Computed values

* Cr4OF11 in #2: r2SCAN+U n-type DOS effective mass 9.0 m0, effective density of states at the conduction band edge at 300 K 6.8e+20 cm^-3, energy distance to the next-lowest conduction band with the same spin orientation 0.00 eV, energy separation to the opposite-spin conduction band minimum 2.27 eV, m_dh* 15 m0, hole effective density of states (Nv) at 300 K 1.5e+21 cm^-3
* Li4BiSc3S8 in #166: DFT-r2SCAN n-type DOS effective mass 1.4 m0, effective density of states at the conduction band edge at 300 K 4.2e+19 cm^-3, energy distance from the lowest conduction band to the next 0.00 eV, hole effective mass m_p* 0.84 m0, m_dh* 3.0 m0, hole effective density of states (Nv) at 300 K 1.3e+20 cm^-3
* SrEuHf2O6 in #65: DFT-r2SCAN n-type DOS effective mass 0.56 m0, effective density of states at the conduction band edge at 300 K 1.1e+19 cm^-3, energy distance to the next-lowest conduction band with the same spin orientation 0.04 eV, m_dh* 22 m0, hole effective density of states (Nv) at 300 K 2.6e+21 cm^-3, energy separation to the next valence band of the same spin 0.03 eV
* SrMg2WN4 in Pmn21: DFT-r2SCAN n-type DOS effective mass 0.99 m0, effective density of states at the conduction band edge at 300 K 2.5e+19 cm^-3, energy distance from the lowest conduction band to the next 0.49 eV, hole effective mass m_p* 2.0 m0, m_dh* 3.7 m0, hole effective density of states (Nv) at 300 K 1.8e+20 cm^-3
* Cs3Rb2KF6 in #12: DFT-r2SCAN n-type DOS effective mass 0.45 m0, effective density of states at the conduction band edge at 300 K 7.6e+18 cm^-3, energy distance from the lowest conduction band to the next 1.22 eV, hole effective mass m_p* 5.2 m0, m_dh* 15 m0, hole effective density of states (Nv) at 300 K 1.4e+21 cm^-3
* GaSeS in #1: r2SCAN+rVV10 n-type DOS effective mass 0.77 m0, effective density of states at the conduction band edge at 300 K 1.7e+19 cm^-3, energy distance from the lowest conduction band to the next 0.71 eV, hole effective mass m_p* 1.7 m0, m_dh* 3.8 m0, hole effective density of states (Nv) at 300 K 1.8e+20 cm^-3
* Tl3Dy2SbTe6 in #12: r2SCAN+rVV10 n-type DOS effective mass 0.28 m0, effective density of states at the conduction band edge at 300 K 3.6e+18 cm^-3, energy distance from the lowest conduction band to the next 0.42 eV, hole effective mass m_p* 0.32 m0, m_dh* 0.33 m0, hole effective density of states (Nv) at 300 K 4.8e+18 cm^-3
* Sr4BiSe2I in #10: r2SCAN+rVV10 n-type DOS effective mass 0.46 m0, effective density of states at the conduction band edge at 300 K 7.9e+18 cm^-3, energy distance from the lowest conduction band to the next 0.01 eV, hole effective mass m_p* 0.39 m0, m_dh* 0.71 m0, hole effective density of states (Nv) at 300 K 1.5e+19 cm^-3
* HgTiI3 in P-6c2: r2SCAN+U+rVV10 n-type DOS effective mass 5.5 m0, effective density of states at the conduction band edge at 300 K 3.2e+20 cm^-3, energy distance to the next-lowest conduction band with the same spin orientation 0.00 eV, hole effective mass m_p* 0.72 m0, m_dh* 2.5 m0, hole effective density of states (Nv) at 300 K 1e+20 cm^-3
* AgBi(SO4)2 in R-3: DFT-r2SCAN n-type DOS effective mass 0.68 m0, effective density of states at the conduction band edge at 300 K 1.4e+19 cm^-3, energy distance from the lowest conduction band to the next 0.87 eV, hole effective mass m_p* 3.5 m0, m_dh* 6.9 m0, hole effective density of states (Nv) at 300 K 4.6e+20 cm^-3
* C6H8N2NiO4S in Cmcm: r2SCAN+rVV10 n-type DOS effective mass 24 m0, effective density of states at the conduction band edge at 300 K 3e+21 cm^-3, energy distance to the next-lowest conduction band with the same spin orientation 0.00 eV, hole effective mass m_p* 4.5 m0, m_dh* 5.0 m0, hole effective density of states (Nv) at 300 K 2.8e+20 cm^-3
* Sm2OS2 in P21/c: DFT-r2SCAN n-type DOS effective mass 4.0 m0, effective density of states at the conduction band edge at 300 K 2e+20 cm^-3, energy distance from the lowest conduction band to the next 0.00 eV, hole effective mass m_p* 1.1 m0, m_dh* 1.4 m0, hole effective density of states (Nv) at 300 K 4.3e+19 cm^-3
* Rb2TcI2Br4 in C2/m: r2SCAN+rVV10 n-type DOS effective mass 4.5 m0, effective density of states at the conduction band edge at 300 K 2.4e+20 cm^-3, energy distance to the next-lowest conduction band with the same spin orientation 0.00 eV, hole effective mass m_p* 1.3 m0, m_dh* 3.3 m0, hole effective density of states (Nv) at 300 K 1.5e+20 cm^-3
* LaYCu2O2Se2 in #99: DFT-r2SCAN n-type DOS effective mass 0.33 m0, effective density of states at the conduction band edge at 300 K 4.8e+18 cm^-3, energy distance from the lowest conduction band to the next 0.18 eV, hole effective mass m_p* 0.87 m0, m_dh* 2.1 m0, hole effective density of states (Nv) at 300 K 7.9e+19 cm^-3
* HP3-SiS2: DFT-r2SCAN n-type DOS effective mass 0.54 m0, effective density of states at the conduction band edge at 300 K 9.9e+18 cm^-3, energy distance from the lowest conduction band to the next 1.16 eV, hole effective mass m_p* 1.4 m0, m_dh* 3.3 m0, hole effective density of states (Nv) at 300 K 1.5e+20 cm^-3
* RbSbSeO6 in #149: DFT-r2SCAN n-type DOS effective mass 0.60 m0, effective density of states at the conduction band edge at 300 K 1.2e+19 cm^-3, energy distance from the lowest conduction band to the next 2.37 eV, hole effective mass m_p* 17 m0, m_dh* 29 m0, hole effective density of states (Nv) at 300 K 3.9e+21 cm^-3
* KGaThBr6 in #163: r2SCAN+rVV10 n-type DOS effective mass 28 m0, effective density of states at the conduction band edge at 300 K 3.8e+21 cm^-3, energy distance from the lowest conduction band to the next 0.00 eV, hole effective mass m_p* 26 m0, m_dh* 20 m0, hole effective density of states (Nv) at 300 K 2.3e+21 cm^-3
* C12H12N4 in #15: r2SCAN+rVV10 n-type DOS effective mass 3.1 m0, effective density of states at the conduction band edge at 300 K 1.4e+20 cm^-3, energy distance from the lowest conduction band to the next 0.24 eV, hole effective mass m_p* 2.3 m0, m_dh* 2.8 m0, hole effective density of states (Nv) at 300 K 1.2e+20 cm^-3
* MnSnWO6 in P-31c: r2SCAN+U n-type DOS effective mass 1.8 m0, effective density of states at the conduction band edge at 300 K 6e+19 cm^-3, energy distance to the next-lowest conduction band with the same spin orientation 0.06 eV, hole effective mass m_p* 3.2 m0, m_dh* 6.6 m0, hole effective density of states (Nv) at 300 K 4.2e+20 cm^-3
* Rb2SrMnBr6 in Fm-3m: r2SCAN+U+rVV10 n-type DOS effective mass 0.63 m0, effective density of states at the conduction band edge at 300 K 1.3e+19 cm^-3, energy distance to the next-lowest conduction band with the same spin orientation 0.02 eV, hole effective mass m_p* 7.7 m0, m_dh* 12 m0, hole effective density of states (Nv) at 300 K 9.8e+20 cm^-3
* PrZr2F11 in #72: DFT-r2SCAN n-type DOS effective mass 6.0 m0, effective density of states at the conduction band edge at 300 K 3.7e+20 cm^-3, energy distance from the lowest conduction band to the next 0.02 eV, hole effective mass m_p* 11 m0, m_dh* 10 m0, hole effective density of states (Nv) at 300 K 8.4e+20 cm^-3
* K2AcPuSe4 in #10: r2SCAN+rVV10 n-type DOS effective mass 6.7 m0, effective density of states at the conduction band edge at 300 K 4.3e+20 cm^-3, energy distance to the next-lowest conduction band with the same spin orientation 0.14 eV, energy separation to the opposite-spin conduction band minimum 1.05 eV, hole effective mass m_p* 2.3 m0, m_dh* 2.4 m0
* BaAl4O7 in #15: DFT-r2SCAN n-type DOS effective mass 0.44 m0, effective density of states at the conduction band edge at 300 K 7.2e+18 cm^-3, energy distance from the lowest conduction band to the next 1.88 eV, hole effective mass m_p* 1.9 m0, m_dh* 8.0 m0, hole effective density of states (Nv) at 300 K 5.7e+20 cm^-3
* Na2Pd3O4 in Immm: DFT-r2SCAN n-type DOS effective mass 4.9 m0, effective density of states at the conduction band edge at 300 K 2.7e+20 cm^-3, energy distance from the lowest conduction band to the next 0.72 eV, hole effective mass m_p* 0.84 m0, m_dh* 2.7 m0, hole effective density of states (Nv) at 300 K 1.1e+20 cm^-3